Simulation summary

BiCa3BrCl2 [P4/mmm] by GAM → ΔE_f -1.48 eV atom⁻¹
BiK2Cs [Fm-3m] by hybrid DFT (HSE06) (remark: doubtful: it includes the strain energy of another functional's geometry) → ΔE_f -0.42 eV atom⁻¹